Computed values

Na2MnCoAs2 (space group P-4m2), neutral N interstitial, 24-atom cell, from the pure elements; PBE (remark: doubtful); defect formation energy 1.21 eV